compound  space group  system  theory  remark  result
Ru on W's site in amorphous W4N  -  mean over sites  r²SCAN  a learned potential made the glass  Bader effective charge of Ru, positive for electron loss -0.61 e; volume enclosed by the zero-flux surfaces around Ru 16.6 Å3; local moment on the Ru atom 0.0 μ_B; shortest interatomic distance from Ru 2.34 Å
the gas-phase reaction ZrCl3(NEtMe) → ZrHCl3 + MeN=CHMe  -  -  transition-state theory on ωB97M(2)//PBE0-D3(BJ)  not checked against measurements; the saddle lies below the separated products  common logarithm of the unimolecular rate coefficient in the high-pressure limit (s⁻¹), 200 °C -6.5; common logarithm of the unimolecular rate coefficient in the high-pressure limit (s⁻¹), 300 °C -3.0; common logarithm of the unimolecular rate coefficient in the high-pressure limit (s⁻¹), 400 °C -0.6
a free-standing (101) film of 8 cation layers cut from polar orthorhombic (Pca21) Hf0.5Zr0.5O2  -  polar axis c, Hf and Zr in alternate planes, 1×2 cell, with 1 × (F⁻ added on the positive face and O replaced by F on the negative face) per 74 Å² cell  r2SCAN+rVV10  not checked against measurements  mean bond length of F bound to 1 cation (at the polarization's positive face) 1.92 Å; mean Bader charge of F bound to 1 cation (at the polarization's positive face) -0.71 e; mean cation–O bond length for 2-coordinate O on the positively polarized surface 1.99 Å; average Bader charge of O_2c on the P+ surface -1.23 e; mean cation–O bond length for 3-coordinate O on the positively polarized surface 2.12 Å; average Bader charge of O_3c on the P+ surface -1.31 e
unsupported 5-cation-layer ZrO2 (111) slab cleaved from the monoclinic P21/c phase  -  with 4 HF taken up on each face per 49 Å² cell  one-shot HSE06 on r2SCAN+rVV10 orbitals and geometries  this method missed its lab check; sensitive to the arrangement of H; the k-mesh can miss a band edge  bulk-referenced ionization potential (average of the two surfaces) 8.59 eV
clean Si(001)-(2×1) surface with Ge as the topmost atomic layer  -  reaction Pb (adatom) + Ge (top layer) → Pb (top layer) + Ge (adatom) (an adatom's exchange into the top layer), 2.36 nm² cell  r2SCAN+rVV10  a structure isn't fully relaxed; its electronic state is in doubt  zero-point energy difference between transition state and initial state -0.02 eV
metathesis reaction SiF4 + AlH(CH3)2 → SiHF3 + Al(CH3)2F in the gas phase  -  -  PBE0-D3(BJ)//ωB97X-D3(BJ)  not checked against measurements  ΔHTS (298 K, singlet, step 2 of 2, vs. separated reactants) -25.7 kJ/mol
gas-phase abstraction from SnCl2 by atomic hydrogen to form SnCl and HCl  -  -  PBE0-D3(BJ)//ωB97X-D3(BJ)  -  molar reaction enthalpy ΔrH at T = 298 K -25.5 kJ/mol
ZrB2 (zirconium boride)  #191  AlB2-type structure, in shear on (11-22) along [-1-123], other stresses relaxed  RPBE  the same calculation in r2SCAN missed its lab check  ideal shear strength τ_max (first peak of true stress vs. strain) 38.6 GPa
F on O's site in amorphous InGaZnO4  -  mean over 5 sites with 1 In + 1 Ga around the defect's anion, Fermi level at the conduction band minimum, against ½F2 and ½O2  HSE  a learned potential made the glass; not checked against measurements; some sites trap no further electrons; some of its traps are shallow in r2SCAN, and may ionise in a larger cell  charged-state formation energy (q = -1) 0.45 eV
the gas-phase dissociation SbOBr3⁺ → SbBr3⁺ + O  -  -  ωB97M-V//ωB97X-D3(BJ)  not checked against measurements  fragmentation energy at 0 K 2.27 eV
Ga in place of one Si atom in the top plane of the Ru/Si-terminated CsCl-type RuSi(110) surface  -  -  rev-vdW-DF2  this method missed its lab check on pure metals  ΔE for host + GaH3(g) → host with Ga in place of one Si + 3/2 H2(g) + Si(s) -1.56 eV; impurity segregation energy, E(this site) − E(same site type 4.2 Å deep) -0.55 eV
oxygen vacancy near the a-La2O3/a-SiO2 interface  -  1.8 Å into the amorphous La2O3 from interface 1, total charge 0, reaction: the O vacancy + H2 → 2 H on its cations  r²SCAN  one path at one site in one model; a lower spin state wasn't relaxed; not checked against measurements  forward activation energy 0.21 eV
rutile TiO2  -  (101) film clamped to the lattice of RuO2, space group P21/c, the ideal rutile cell's axes, single domain at 0 K and fixed strain  GGA-PBEsol  the same calculation in r2SCAN+rVV10 missed its lab check; functionals disagree over twofold along one direction; undoped rutile TiO2 comes out much too soft  minimum eigenvalue of the total (electronic + ionic) dielectric tensor 191; middle eigenvalue of ε_static 272; highest principal value of the static permittivity tensor 630
substitutional nitrogen impurity (N_O) in an amorphous oxide of Ga and Zn in the atomic ratio 1:1  -  at an O site originally bonded to Ga at 1.83 Å, Zn at 1.97 Å, Zn at 2.07 Å, Zn at 2.31 Å  HSE06 (relaxed in HSE06)  a learned potential made the glass; not checked against measurements, and a related check on crystals missed; one site in one model  ΔE for filling V_O with ½N2 (q = 0 → -1, EF = E_CBM, negative if favorable) -0.21 eV; ΔE for filling V_O with ½N2 (q = +2 → -1, EF = E_CBM, negative if favorable) -2.21 eV
amorphous In-Ga-Zn oxide (In:Ga:Zn = 1:1:2)  -  O atom (of a hydroxyl; neighbours Zn at 1.91 Å (which has 4 O), Zn at 2.05 Å (5 O); H at 0.966 Å; 0.97 Å from the defect) at interstitial H (charge -1; as a hydroxyl; nearest metals Zn at 2.5 Å, Zn at 2.6 Å, Ga at 2.9 Å, In at 3.4 Å and Ga at 3.5 Å)  r2SCAN ΔSCF  a learned potential made the glass; metals trap two of the electrons, and in HSE06 such forms are almost never as stable as charge +1; without the cell's charged background, about 0.2 eV higher per unit of positive charge  ΔBE(O 1s) relative to the O mean in the defect-free film 1.36 eV
amorphous oxide with a metal composition of In:Ga:Zn = 4:2:3  -  In atom (bonded to 5 O; 3.57 Å from the defect) at an O vacancy holding two H (charge +2; as one H on metal and a hydroxyl; the missing O was bonded to 2 In and 2 Ga; nearest metals Ga at 1.8 Å, Ga at 2.2 Å, In at 2.4 Å, In at 2.5 Å and Zn at 3.5 Å)  HSE06 on r2SCAN geometries  such values missed their lab check, which had only other elements; a learned potential made the glass  ¹¹⁵In quadrupolar coupling constant C_Q -169 MHz
gaseous Co(hmds)(tmeda)(C4H14NSi2) (C4H14NSi2 has SMILES C[SiH](C)[N-][SiH](C)C)  -  from the crystal with space group P21, 2 formula units per primitive cell  rev-vdW-DF2  -  net dipole moment 6.74 D; average length of the Co–N bonds 2.080 Å
the reaction Ir(acac)(CO)2(g) + 12 N2O(g) → Ir(s) + 7 CO2(g) + 3/2 H2(g) + 12 N2(g) + 2 H2O(g)  -  acac: acetylacetonate  ωB97M-V with measured sublimation enthalpies  this method missed its lab check  ΔH_rxn(298 K) -37.26 eV
reaction Mo(NH2)* → Mo* + NH2* on Mo/N-terminated β-Mo2N(001)  -  -  RPBE//rev-vdW-DF2  this method puts whole depositions too far uphill  reaction energy E_rxn, non-interacting separate adsorbates 0.47 eV
S-for-Si substitution at the fluorite CoSi2 Σ3 (112)[1-10] STGB  -  one solute atom per 1.04 nm²  r²SCAN  not checked against measurements; may not be fully relaxed; the fracture surfaces are metastable  Rice-Wang change in work of separation per solute atom, solute left in its as-cleaved position (negative if embrittling) -1.49 eV; change in work of separation per unit area (solute left in its as-cleaved position) -0.23 J/m2; segregation energy at the free surface without solute redistribution after cleavage, zero at a substitutional site in bulk CoSi2 (negative = segregates) -1.72 eV
wurtzite GaN with Y on 16.7% of the cation sites  -  (0001) film at 0% biaxial strain, one quasi-random Ga40Y8N48 cell, uniform polarization reversal through the layered hexagonal structure  r2SCAN+rVV10  this method missed its lab check; real films switch at far lower fields  intrinsic Ec from the steepest slope of the path (forward) 36.9 MV/cm; Ec,int from the path's maximum slope, backward direction 37.0 MV/cm
otherwise clean Ge(001)-2×1  -  reaction SiCl2* → SiCl* + Cl* (decomposition of an adsorbed fragment; the group's Cl moves to a surface Ge atom that is bonded to its site) bridging neighbouring atoms of two dimers in one row (Ge and Ge), 2.56 nm² cell  rev-vdW-DF2//r2SCAN+rVV10  r2SCAN+rVV10 missed its lab check on barriers  forward reaction barrier, Ea,fwd 0.58 eV; barrier for the reverse reaction 0.54 eV
alpha-quartz silicon(IV) oxide  -  Hf_Si-H_i associate, charge 0, spin 1/2, about C1 symmetry, nucleus: O with 2 Si at 1.61 Å, 2.53 Å from the atom with the most spin  r2SCAN on HSE06 geometries  this charge is never the stable one  ¹⁷O quadrupole coupling constant -5.24 MHz; net unpaired spin inside the atomic Voronoi polyhedron 0.015 electrons
wz-Al0.67Sc0.33N with a cation-site Ga concentration of 16.7%  -  (0001) film at -2% biaxial strain, one quasi-random Al24Sc16Ga8N48 cell  GGA-PBEsol  not checked against measurements  c-axis longitudinal acoustic velocity with piezoelectric stiffening 8.42 km/s
interstitial O in amorphous In-Ga-Zn oxide (In:Ga:Zn = 1:3:2)  -  at a site where it rests at charge 0 as a peroxide ion, with O bonded to Ga at 1.87 Å, Zn at 2.07 Å, and O bonded to In at 2.19 Å, In at 2.25 Å  r²SCAN  a learned potential made the glass; not checked against measurements, and a related check on crystals missed; the RPA puts such levels lower in energy; one site in one model  (0/2−) defect level below the bottom of the conduction band 1.16 eV
Si3H8/MoSi2(110) (tetragonal phase, Mo/Si-terminated)  -  -  detailed balance with unit sticking on r2SCAN+rVV10//rev-vdW-DF2  the same calculation in rev-vdW-DF2 missed its lab check on binding energies; an adsorbate has partly split  log10 of the rate constant for desorption in s⁻¹ at 200 °C -17.3; log10 of the rate constant for desorption in s⁻¹ at 300 °C -11.0; log10 of the rate constant for desorption in s⁻¹ at 400 °C -6.5
W65C35 (amorphous)  -  melt-quenched, atoms at rest  r2SCAN + Kubo-Greenwood on PBEsol geometries  this method missed its lab check on glasses; some light atoms bonded to each other; a learned potential made the glass  ρ0 154 μΩ-cm
interstitial F in a TiN(001)/m-ZrO2(010)/TiN(001) stack with an excess of 5.5 O per nm²  -  2.1 Å from the electrode's outer plane at interface 1, 9.2×10¹³ per cm²  LAK  one site in one model; includes a wider rearrangement of the stack; only its sign was checked against measurements  ΔSBH for electrons (positive = increase in effective work function) 0.03 eV
monoclinic HfO2(010) sandwiched between W(110) electrodes with 5.6 additional O atoms/nm²  -  model's 7 W atoms bonded to eight W and two O in the electrode in a stack  PBEsol on r2SCAN geometries  atoms' shifts narrowly missed their lab check; one small model of the interface  initial-state ⟨ΔEB⟩ of W 4f referenced to the mean line inside the electrode 0.34 eV; lowest tungsten 4f core-level binding-energy shift (initial state) from the average over the interior of the electrode 0.10 eV; highest tungsten 4f core-level binding-energy shift (initial state) from the average over the interior of the electrode 0.62 eV
monolayer MoS2 with 2.9 × 10¹⁴ cm⁻² of its sulfur atoms replaced by oxygen  -  removal of one surface atom as SO2(g), 1.40 nm² cell  HSE06//r2SCAN+rVV10  not checked against measurements; an upper bound  ΔE_removal at the most favorable site found, with any ligands drawn from the surface 8.09 eV
Ti(N(CH3)2)2(CH3)Cl adsorbed on Al-terminated γ-TiAl(110)  -  -  optB88-vdW//rev-vdW-DF2  the same calculation in rev-vdW-DF2 missed its lab check  ΔE_form, energy zero set by solid Ti and CH4, NH3, HCl and H2 gases -0.47 eV
Mg3Pd  P63/mmc  r2SCAN structure  r²SCAN  -  ballistic conductance per unit area across the (0001) plane 0.796 ×10¹⁵ S/m²; ballistic conductance per unit area across the (10-10) plane 0.740 ×10¹⁵ S/m²; ballistic conductance per unit area across the (11-20) plane 0.720 ×10¹⁵ S/m²; ballistic conductance per unit area across the (10-11) plane 0.776 ×10¹⁵ S/m²